ωB97X-D3(BJ) predicts that the gas-phase reaction HfCpCl3 + Si(NH2)4 → Hf(NHSi(NH2)3)CpCl2 + HCl (second reactant: a molecular model of an amino group; surface modeled: silicon nitride) has a first reactant's reacting Hf–Cl bond length of 2.35 Å, a Mayer's bond order for the reacting hafnium-chlorine bond in the first-listed reactant of 1.10, a Hirshfeld charge q_Hf in reactant 1 of 0.56 e, a reacting H-N bond distance in reactant 2 of 1.01 Å and a Mayer bond order of the reacting H-N bond in the second reactant of 0.95.
r²SCAN+rVV10 predicts that an unsupported (011) nanosheet comprising 8 cationic layers of orthorhombic Pca21-ZrO₂ (polarization along c, H₂O adsorbed on both sides, 5 per side per 38 Å² surface cell) (remark: not checked against measurements) has a mean Bader charge of H2O bound to no cations (at the polarization's negative face) of -0.01 e, a mean bond distance of H₂O with 1 neighboring cation at the surface with negative polarization charge of 2.32 Å and a mean q_Bader of H₂O bound to 1 cation (P− surface) of 0.01 e.